Calculated properties

ZnNiAl4O8 [No. 160] by r2SCAN+U → site-averaged Ni spin moment (incl. induced contributions) 2 μ_B
Gd5As2O10Br [No. 12] by r²SCAN → atomic volume 15 A^3/atom
LaMnC2 [No. 38] by r²SCAN → slope of ln(magnetic moment) vs. ln(volume) 0.83, bulk modulus (K) 122 GPa
Mg6MnVO8 [No. 123] by r2SCAN+U → minimum Mg–O interatomic distance 2.06 Å, minimum Mn–O interatomic distance 2.13 Å, minimum V–O interatomic distance 2.13 Å
La3BiTe2 [Cmmm] by r2SCAN+rVV10 → optical reflectivity R at 450 nm 28 %, optical reflectivity R at 550 nm 26 %, optical reflectivity R at 633 nm 27 %, optical reflectivity R at 650 nm 26 %
Ag2CuP2O7 [C2/c] by r²SCAN → minimum P–O interatomic distance 1.50 Å, minimum Cu–O interatomic distance 1.92 Å, minimum Ag–O interatomic distance 2.30 Å
MgPbAt4 [No. 12] by r2SCAN+rVV10 → electron effective mass at 2° from the c axis 0.21 m0, me*[010] 0.23 m0, effective electron mass at 2° to the a* axis 3.2 m0
Ni2Ga [P-3m1] by r²SCAN → 3d-projected local density of states at the Fermi level per eV per nickel atom 0.52, 4s-projected local density of states at the Fermi level per eV per gallium atom 0.037, 4p-projected local density of states at the Fermi level per eV per gallium atom 0.22
Sc8AsSe3S4 [No. 166] by r²SCAN → reflectance dip wavelength 480 nm, reflectivity at the bottom of the spectral dip 17 %
La5BiS4 [No. 139] by r2SCAN+rVV10 → atomic volume 28 A^3/atom
NbP2NCl12 [No. 15] by r2SCAN+rVV10 → energy separation ΔE to the next valence band 0.00 eV
LiThPt [No. 129] by r²SCAN → per-atom electron population of the occupied Th(6d) states 2.9, occupied Th 6d band centre relative to EF -2.82 eV, per-atom electron population of the occupied Th(5f) states 0.6, occupied Th 5f band centre relative to EF -2.47 eV, per-atom electron population of the occupied Pt(5d) states 8.8, occupied Pt 5d band centre relative to EF -4.15 eV
Sb2(SO4)3 [No. 167] by r²SCAN → minimum S–O interatomic distance 1.45 Å, minimum Sb–O interatomic distance 2.06 Å
CaMg2 [Fd-3m] by r²SCAN → 3d-projected local density of states at the Fermi level per eV per calcium atom 0.79
Ni2HfTe3 [No. 11] by r2SCAN+rVV10 → density of states at the Fermi level with spin-orbit coupling 0.65 per eV per atom
Rb5Pu3O12 [No. 189] by r²SCAN → absolute local spin moment on Pu including SOC 1.49 μ_B, total spin moment M_spin with spin–orbit coupling (SOC) 4.61 μB per formula unit
ScMnRu2C [No. 123] by r²SCAN → modulus of elasticity in shear 105 GPa, modulus of elasticity 270 GPa, Poisson's ratio ν 0.28, calculated density 7.92 g/cm^3, bulk modulus (K) 205 GPa, AU 0.68
Sr2CeCu2S5 [No. 12] by HSE → computed VBM–CBM gap 1.3 eV
FeOF [No. 14] by r2SCAN+U shifted to the HSE06 gap → optical absorption edge at 1 μm⁻¹ (direct transitions only) 3.82 eV, computed excess of the optical onset over the energy gap 0.16 eV, optical absorption edge at 10 μm⁻¹ (direct transitions only) 4.06 eV, 589 nm absorption coefficient due to k-conserving transitions 0.00 per μm, limiting efficiency of a 0.5-micrometre-thick solar cell based on the direct absorption spectrum 0.3 %
Cs2AgCrBr6 [No. 225] by r2SCAN+U+rVV10 → per-atom electron population of the occupied Cs(5p) states 6.0, DOS-weighted average of E − E_VBM over occupied Cs 5p states -6.62 eV, per-atom electron population of the occupied Ag(4d) states 9.9, DOS-weighted average of E − E_VBM over occupied Ag 4d states -2.31 eV, per-atom electron population of the occupied Cr(3d) states 4.5, DOS-weighted average of E − E_VBM over occupied Cr 3d states -2.16 eV
La4Al6O15 [C2/c] by r2SCAN shifted to the HSE06 gap → optical absorption edge at 1 μm⁻¹ (direct transitions only) 6.37 eV, computed excess of the optical onset over the energy gap 0.23 eV, optical absorption edge at 10 μm⁻¹ (direct transitions only) 6.67 eV, 589 nm absorption coefficient due to k-conserving transitions 0.00 per μm, limiting efficiency of a 0.5-micrometre-thick solar cell based on the direct absorption spectrum 0.0 %
CdHfSiO5 [No. 15] by r²SCAN → me*[010] 0.39 m0, effective electron mass at 14° to the a* axis 0.45 m0, electron effective mass at 14° from the c axis 0.54 m0
Ni2Ga3 [No. 164] by r²SCAN → ratio of absorption cross-section to particle volume for a small sphere suspended in water at wavelengths of 400 to 700 nm 15 μm²/μm³, ratio of absorption cross-section to particle volume for a small sphere suspended in water at wavelengths of 700 to 1350 nm 7.4 μm²/μm³
Na2Mg3Cl8 [No. 166] by r²SCAN → Vzz(Na) -0.54 ×10²¹ V/m², quadrupole asymmetry parameter for sodium 0.00, Na quadrupolar coupling magnitude 1.36 MHz, highest-frequency Na NQR line 0.682 MHz, Vzz(Mg) 0.34 ×10²¹ V/m², quadrupole asymmetry parameter for magnesium 0.55